DFT results

SrPd3Bi2 (space group C2/m) / r²SCAN+rVV10 / formation energy -0.6 eV per atom
RbLiBeTe2 (rubidium lithium beryllium telluride) (space group I-4m2, no. 119) / r²SCAN+rVV10 / formation energy -0.9 eV per atom
Sc-Zn-Ga compound Sc3ZnGa3 (space group Cmcm, no. 63) / r²SCAN / formation energy -0.6 eV per atom
CaGa2GeN4 (space group I-42m, no. 121) / r²SCAN / formation energy -0.6 eV per atom
AcHg2O (actinium mercury oxide) (space group P21/m, no. 11) / r²SCAN / formation energy -1.8 eV per atom
Sr2MgOsO6 (space group I4/m) / r²SCAN / formation energy -2.5 eV per atom
xenotime-type scandium orthophosphate / r²SCAN / formation energy -3.2 eV per atom
Sr4LaO(BO3)3 (space group Cm, no. 8) / r²SCAN / formation energy -3.2 eV per atom
LiGeI3 (space group Cmc21, no. 36) / HSE06+D3 / formation energy -0.7 eV per atom
Tl3MnO6 (space group R-3) / r²SCAN / formation energy -1.1 eV per atom
Sr2Sn (space group Pnma) / r²SCAN+rVV10 / formation energy -0.8 eV per atom
BaSi7P10 (space group P1, no. 1) / r²SCAN+rVV10 / formation energy -0.4 eV per atom
RuIr2Te6 (space group C2/m) / HSE / formation energy -0.5 eV per atom
FeV2O6 (iron vanadium oxide) (space group C2/m, no. 12) / r²SCAN+U / formation energy -2.2 eV per atom [measured: FeV2O6 (phase not stated): formation enthalpy -1899 kJ/mol (298 K)]
Sr5ZrTi4O15 (strontium zirconium titanium oxide) (space group R-3m, no. 166) / HSE / formation energy -3.3 eV per atom
Ba-Cd-Sn compound Ba2Cd6Sn3 (space group P-62m, no. 189) / r²SCAN / formation energy -0.4 eV per atom
PbAl4O7 (lead aluminum oxide) (space group Pmn21, no. 31) / r²SCAN / formation energy -2.9 eV per atom
Ca2FeN2 (calcium iron nitride) (space group C2/m, no. 12) / r²SCAN / formation energy -0.9 eV per atom
Mg2VBr6 (magnesium vanadium bromide) (space group C2/m, no. 12) / r²SCAN+U+rVV10 / formation energy -1.5 eV per atom
Ta2B (space group I4/mcm) / r²SCAN / formation energy -0.6 eV per atom
Fe2BiO (space group I41/amd) / r²SCAN / formation energy -0.3 eV per atom
Ba-Mg-Bi compound BaMgBi2 (space group I4/mmm, no. 139) / r²SCAN+rVV10 / formation energy -0.8 eV per atom
As16S17 (space group P2, no. 3) / r²SCAN+rVV10 / formation energy -0.1 eV per atom
hafnium diselenide (space group P-3m1, no. 164) / HSE06+D3 / formation energy -1.5 eV per atom
HgSn(BO3)2 (space group R-3, no. 148) / r²SCANh / formation energy -1.9 eV per atom
Ag2MgSiTeSe3 (space group Cm, no. 8) / r²SCAN / formation energy -0.5 eV per atom
Ba4LaO(BO3)3 (space group Cm, no. 8) / r²SCAN / formation energy -3.1 eV per atom
Cu2ZnGeTe3S (space group Cm, no. 8) / HSE / formation energy -0.3 eV per atom
lanthanum tungsten nitride (space group R3m, no. 160) / r²SCAN+D4 / formation energy -1.3 eV per atom
Y3Hf2N4 (yttrium hafnium nitride) (space group C2/m, no. 12) / r²SCAN / formation energy -1.7 eV per atom
Pd-In-Sn compound PdIn3Sn4 (space group I4/mmm, no. 139) / r²SCAN+rVV10 / formation energy 0.1 eV per atom
Ca2P2Se6 (space group P21/c, no. 14) / r²SCAN / formation energy -1.1 eV per atom